Calculated properties

## Sr3NiSb2O9 in P-3m1, trigonal
PET-OMat-S (machine-learned potential) results
remark: without LO-TO splitting
highest optical phonon frequency at Γ: 764 cm-1

## NpP (neptunium phosphide) in Pm-3m, cubic
r2SCAN results
remark: doubtful; without LO-TO splitting
highest optical phonon frequency at Γ: 153 cm-1

## LaAgF4 in P4/mmm, tetragonal
PBEsol results
remark: without LO-TO splitting
highest optical phonon frequency at Γ: 373 cm-1

## FeCo4Pt in F-43m, cubic
r2SCAN results
remark: without LO-TO splitting
highest optical phonon frequency at Γ: 388 cm-1

## TaCr2InB4 in Pmmm, orthorhombic
PBEsol results
remark: without LO-TO splitting
highest optical phonon frequency at Γ: 865 cm-1

## CoPd4Ni8 in C2/m
MACE-MPA-0 (machine-learned potential) results
remark: without LO-TO splitting
highest optical phonon frequency at Γ: 236 cm-1

## CdZrN2 in I4_1/amd, tetragonal
WC results
remark: without LO-TO splitting
highest optical phonon frequency at Γ: 507 cm-1

## C4H4I2HgN2 in C2/c, monoclinic
rVV10 results
remark: without LO-TO splitting
highest optical phonon frequency at Γ: 3119 cm-1